We ran PBEsol on monoclinic In3AlNAs3 (Cm, No. 8) (using the In3AlNP3 cell parameters) and found that its nearest-neighbor distance averaged over all atoms is 2.287 Å and its average As-site bond length (4 nearest neighbors) is 2.514 Å.
We ran r2SCAN on RbBiS2 (R3m) (on the lattice of CsBiS2) and found that its nearest-neighbor distance averaged over all atoms is 3.022 Å and its average Rb-site bond length (6 nearest neighbors) is 3.464 Å.
When monoclinic LiLa2NbO6 (P21/c, No. 14) (strained +3% in shear between [001] and [010]) is calculated with HSE06, the nearest-neighbor distance averaged over all atoms is 2.076 Å, the shortest bond length from Li to its first coordination sphere is 2.148 Å and the maximum first-shell bond length around lithium is 2.242 Å.
We ran r2SCAN on tetragonal RbK3Na4S4 (I4mm, No. 107) (strained +1.8% in shear between [100] and [001]) and found that its nearest-neighbor distance averaged over all atoms is 2.931 Å, its shortest bond length from S to its first coordination sphere is 2.774 Å and its maximum first-shell bond length around sulfur is 3.438 Å.
We ran PBEsol on monoclinic Sr2IrCd (Cm, No. 8) (+2.25% (001) biaxial strain, out-of-plane dimension fixed) and found that its nearest-neighbor distance averaged over all atoms is 2.991 Å, its shortest bond length from Ir to its first coordination sphere is 2.707 Å and its maximum first-shell bond length around iridium is 2.707 Å.
When rhombohedral Cd3Mg2Se5 (R3m, No. 160) (strained +3.6% in shear between [1-100] and [11-20]) is calculated with HSE06, the nearest-neighbor distance averaged over all atoms is 2.611 Å, the shortest bond length from Mg to its first coordination sphere is 2.576 Å and the maximum first-shell bond length around magnesium is 2.617 Å.
We ran r2SCAN on hexagonal silica (SiO2) (P6322, No. 182) (strained +2.25% in shear between [11-20] and [1-100]) and found that its nearest-neighbor distance averaged over all atoms is 1.607 Å, its shortest bond length from O to its first coordination sphere is 1.602 Å and its maximum first-shell bond length around oxygen is 1.613 Å.
We ran r2SCAN on rhombohedral Hf2TiN2 (R-3m, No. 166) (strained +1.12% in shear between [0001] and [1-100]) and found that its nearest-neighbor distance averaged over all atoms is 2.194 Å, its shortest bond length from Ti to its first coordination sphere is 2.172 Å and its maximum first-shell bond length around titanium is 2.186 Å.
When trigonal Mg3Hg2ZnS6 (P3m1, No. 156) (using the Cd3Hg2ZnS6 cell parameters) is calculated with HSE06, the nearest-neighbor distance averaged over all atoms is 2.503 Å and the average Mg-site bond length (4 nearest neighbors) is 2.508 Å.
When tetragonal SrCa2Au3 (P4/mmm, No. 123) (using the SrCa2Zn3 cell parameters) is calculated with r2SCAN, the nearest-neighbor distance averaged over all atoms is 3.191 Å and the mean first-shell distance at the Au site is 3.414 Å.
We ran r2SCAN on rhombohedral Pb2Cd2SSe3 (R3m, No. 160) (using the Sn2Cd2SSe3 cell parameters) and found that its nearest-neighbor distance averaged over all atoms is 2.868 Å and its average Pb-site bond length (6 nearest neighbors) is 2.991 Å.
When monoclinic tin sesquioxide (Sn2O3) (P21/c, No. 14) (-2.25% (001) biaxial strain, out-of-plane dimension fixed) is calculated with r2SCAN, the nearest-neighbor distance averaged over all atoms is 2.059 Å, the shortest bond length from Sn to its first coordination sphere is 2.022 Å and the maximum first-shell bond length around tin is 2.234 Å.